{"formula": "tetraberyllium boride (Be4B)", "sg": "P4/nmm, tetragonal", "case": "neutral point defect V(B), 40 atoms per supercell", "xc": "LAK", "density of states within about 0.4 eV of the Fermi energy [states/eV per atom]": 0.119}
{"formula": "Zn3GeSb4", "sg": "I-42m, tetragonal", "case": "neutral point defect Zn(i), 32 atoms per supercell", "xc": "DFT-LDA", "density of states within about 0.4 eV of the Fermi energy [states/eV per atom]": 0.383}